| Formula | Space group | System | Functional | Result |
|---|---|---|---|---|
| CoRhFe2 | P4/mmm | +3.38% shear deformation between [100] and [001] | GGA-PBEsol | ⟨dNN⟩ 2.447 Å; shortest Rh–X distance (X in the first shell) 2.539 Å; longest Rh–neighbour distance in the first coordination sphere 2.907 Å |
| Zn3Pb3S5Se | P3m1 | lattice fixed to that of Hg3Zn3S5Se | GGA-PBEsol | ⟨dNN⟩ 2.415 Å; avg. NN distance at the Pb site (4 neighbors) 2.691 Å |
| HPbOCl | Pnma | +4.5% shear deformation between [001] and [010] | rev-vdW-DF2 | ⟨dNN⟩ 1.727 Å; shortest Cl–X distance (X in the first shell) 2.519 Å; longest Cl–neighbour distance in the first coordination sphere 2.747 Å |
| cupric sulfide | Fm-3m | lattice fixed to that of CuSe | GGA-PBEsol | ⟨dNN⟩ 2.526 Å; avg. NN distance at the S site (6 neighbors) 2.526 Å |
| W2CdMgO8 | P2 | lattice fixed to that of MgZnW2O8 | GGA-PBE | ⟨dNN⟩ 1.889 Å; avg. NN distance at the Cd site (6 neighbors) 2.221 Å |
| ZrTa5C6 | P-3m1 | +2% uniaxial strain along [11-20], other dimensions held | r²SCAN | ⟨dNN⟩ 2.238 Å; shortest C–X distance (X in the first shell) 2.222 Å; longest C–neighbour distance in the first coordination sphere 2.343 Å |
| CsAgMgSe2 | P-4m2 | on the lattice of CsKMgSe2 | GGA-PBEsol | ⟨dNN⟩ 2.980 Å; avg. NN distance at the Ag site (8 neighbors) 3.338 Å |
| PdCoMo2Si2 | R-3m | lattice fixed to that of Mo2CoNiSi2 | GGA-PBEsol | ⟨dNN⟩ 2.353 Å; avg. NN distance at the Pd site (8 neighbors) 2.440 Å |